{"compound": "huntite-type YAl3(BO3)4", "system": "(11-23) facet, outermost layer 3 O, subsurface B, from the bulk band edges", "method": "DFT-r2SCAN", "IP [eV]": 7.56}